Calculated properties

Measurements on ZnP2 (phase not stated) find a formation enthalpy of -24.3 kcal/mol (298 K). At the r2SCAN level, orthorhombic ZnP2 [Pna21] shows a formation enthalpy of -0.3 eV atom⁻¹.
According to LDA, triclinic Hg2CdZn2Se2Te3 [P1] has a formation enthalpy of -0.3 eV atom⁻¹.
According to PBEsol, Ga3AlP3As [Pm] has a formation enthalpy of -0.4 eV atom⁻¹.
At the r2SCAN level, Ti9In2GaN3 [P-3m1] shows a formation enthalpy of -1.0 eV atom⁻¹.
At the PBEsol level, LiSbO2 [P21/m] shows a formation enthalpy of -1.6 eV atom⁻¹.
According to r2SCAN, Sc4ZrZn [P4/mmm] has a formation enthalpy of -0.1 eV atom⁻¹.
At the r2SCAN+rVV10 level, MgTiNi2Sb2 [I-42d] (remark: doubtful: it includes the strain energy of another functional's geometry) shows a formation enthalpy of -0.6 eV atom⁻¹.
According to MACE-MPA-0 (machine-learned potential), monoclinic Ga2InAg8 [Cm] has a formation enthalpy of 0.0 eV atom⁻¹.